Computed values

1. clean wurtzite ZnO(10-10), Ti atom (in C9H21O3Ti; bonded to 3 O, and to 2 O and Zn of the surface) of the adsorbed product of the step Ti(OiPr)4 → Ti(OiPr)3* + OiPr*, 0.75 nm⁻² coverage: r2SCAN ΔSCF on r2SCAN+rVV10 geometries (remark: not checked against measurements; the product may have lower forms; less sure for a transition metal in a compound) initial-state part of the Ti 2p3/2 shift (relative to Ti bonded to 4 O in gaseous Ti(OiPr)4) 2.27 eV
2. Si0.5Ge0.5(100)-(2×1), with one H on each dimer atom, Ti atom (in Cl3Ti; bonded to 3 Cl, and to Si of the surface) of the adsorbed product of the step Si-H* + TiCl4 → Si-TiCl3* + HCl, coverage 0.82 per nm²: r2SCAN ΔSCF on r2SCAN+rVV10 geometries (remark: not checked against measurements; one random arrangement of the alloy; the product may have lower forms; less sure for a transition metal in a compound) initial-state contribution to the titanium 2p3/2 chemical shift from titanium with 4 bonded chlorine neighbours in TiCl4 vapour -1.16 eV
3. OH-terminated anatase TiO2(001) (4.7 terminal OH nm⁻²), Ti atom (in F2HOTi; bonded to 2 F and O, and to 2 O of the surface) of the adsorbed product of the step O-TiF3* + H2O → O-TiF2(OH)* + HF (earlier: TiF4 binds at O-H and loses F as HF), 0.78 nm⁻² coverage: r2SCAN ΔSCF on r2SCAN+rVV10 geometries (remark: not checked against measurements; the real surface's full reconstruction is left out; the product may have lower forms; less sure for a transition metal in a compound) initial-state contribution to the titanium 2p3/2 chemical shift from titanium with 4 bonded fluorine neighbours in TiF4 vapour -0.91 eV